Computed values

formula & symmetry & theory & remark & net magnetic moment [μB/atom] \\
\hline
Ru3ThDy3 & R3m & r2SCAN meta-GGA & 4f moments left out & 0.00 \\